Calculated properties

monoclinic WNiRu3 (space group No. 8) / PET-OMat-S (machine-learned potential) / V/N: 13.7 Å3/atom
tetragonal Li2TlI3 (space group No. 115), cadmium at the thallium position (CdTl), 1 in every 4 substituted / PBEsol / net spin magnetization integrated over the cell: 0.980 Bohr magnetons / largest local magnetic moment (spin contribution): 0.506 Bohr magnetons
Ti5VGa6 (space group Immm), (001) surface, 5.8 Å film / r²SCAN+D3(BJ)-ATM / specific surface energy: 1.80 J m-2
rock-salt titanium nitride / r²SCAN / Poisson's ratio from the Hill-averaged bulk and shear moduli: 0.226 / longitudinal wave velocity of the polycrystalline aggregate: 10.19 km/s / speed of sound (shear waves, polycrystal): 6.068 km/s / elastic-constant Debye temperature TD: 943.5 K; vs experiment: Poisson's ratio 0.23 (298 K), longitudinal speed of sound 9.4 km/s (Brillouin scattering), transverse speed of sound 5.72 km/s (Brillouin scattering), Debye temperature 636 K (B1, calorimetric, computed per mole of metal atoms only, low-temperature specific heat)
(110) tetragonal Fr4HfTe4 surface (space group No. 121), 5.5-Å-thick slab / HSE06 / E_vac − E_CBM: 1.80 eV
rhombohedral TaAlCoCu3 (space group No. 160) / r²SCAN / V/N: 12.7 Å3/atom
hexagonal barium nickelate (BaNiO3) (space group No. 186), calcium at the barium position (CaBa), 1 in every 6 substituted / PBEsol / a-axis length: 5.527 angstrom / unit-cell parameter c: 4.799 angstrom / mean distance between the dopant and its 18 nearest neighbours: 3.053 angstrom / volume change per atom: -1.989 %
SnGe3 (space group R-3m), neutral Sn-on-Ge antisite (site 3 of 3), 32-atom cell, Ge-rich / PET-MAD-S 1.6 (machine-learned potential) / E_f: 0.24 eV